Calculated properties

We ran RPBE on Ga2 Mg3 Pt6 Sb1(001) in I4/mmm and found that its adsorption energy of Cl by RPBE is 0.00 eV.
When Co2 O4 Pd1(0001) in P-3m1 is calculated with RPBE, the adsorption energy of Cl by RPBE is 1.55 eV.